compound  space group  case  method  volume [Å³/atom]
ordered Hf0.5Zr0.5SiO4  I-4, no. 82  -1% [001] uniaxial strain  DFT-PBEsol  9.7